{"compound": "tetragonal YAu2Zn6", "space_group": "P4/mmm", "method": "r2SCAN", "absorptive part of the interband relative permittivity at 3 eV": 16, "absorptive part of the interband relative permittivity at 5 eV": 3.4}